Computed values

When polar Pca2₁ Hf₀.₇₅Zr₀.₂₅O₂ containing Ca on 6.25% of cation sites together with compensating O-site vacancies on 3.12% of O sites (zero stress, one Hf₂₃Zr₇Ca₂O₆₂ SQS supercell, coherent switching, oxygen moving across the cation planes, Pbcm pathway) is calculated with r2SCAN+rVV10, the mean travel of the anions relative to the cations is 0.699 Å and the effective charge of an anion over its travel is -2.00 e.

We ran r2SCAN+rVV10 on (Mg, Zr)-codoped w-GaN with Mg on 8.33% and Zr on 8.33% of cation sites ((0001) thin film, in-plane biaxial strain +2%, one Ga₄₀Mg₄Zr₄N₄₈ quasirandom supercell, homogeneous ferroelectric switching along the path through the planar h-BN-like configuration) and found that its mean travel of the anions relative to the cations is 1.153 Å and its effective charge of an anion over its travel is -3.06 e.

When wurtzite-type ZnO with cadmium substituted on 25% of the cation sites ((0001) thin film, in-plane biaxial strain +2%, one Zn₃₆Cd₁₂O₄₈ quasirandom supercell, homogeneous ferroelectric switching along the path through the planar h-BN-like configuration) is calculated with r2SCAN+rVV10, the mean travel of the anions relative to the cations is 1.077 Å and the effective charge of an anion over its travel is -2.06 e.

We ran r2SCAN+rVV10 on polar orthorhombic (Pca21) HfO2 with Si on 6.25% of the cation sites and Sn on 6.25% of the cation sites (stress-free, one quasi-random Hf28Si2Sn2O64 cell, uniform polarization reversal through the tetragonal structure) (remark: the polar phase is strongly distorted; the tetragonal structure is distorted) and found that its mean travel of the anions relative to the cations is 0.367 Å and its effective charge of an anion over its travel is -1.91 e.